compound & symmetry & theory & formation energy from the elements [eV per atom] \\
\hline
Bi$_{2}$AsTe & R$\bar{3}$m & DFT (PBEsol) & 0.0 \\